First-principles data

## Hf4InAl [Cmmm]
PET-MAD-S 1.6 (machine-learned potential) results
lowest ω_opt(Γ) (< 0 if imaginary): 47.33 cm-1

## Ti4Nb4Ta4CoCu3 [P-43m]
DFT-PBEsol results
electronic density of states near the Fermi level (within about 0.4 eV): 0.979 states/eV per atom
spin polarisation in the vicinity of the Fermi level: -2.70 %
largest atomic spin magnetic moment: 0.892 Bohr magnetons

## Nb3MoAl2C2 [P3m1]
DFT-HSE06 results
electronic density of states near the Fermi level (within about 0.2 eV): 0.302 states/eV per atom
Voigt–Reuss–Hill shear modulus: 126.9 GPa
modulus of elasticity (Hill average): 312.9 GPa
C11: 345.6 GPa
C12: 91.82 GPa
C13: 142.7 GPa

## Ge2HCl5 [P21/c]
r2SCAN+D3(BJ) results
hole effective mass mh* harmonically averaged over directions: 2.842 m₀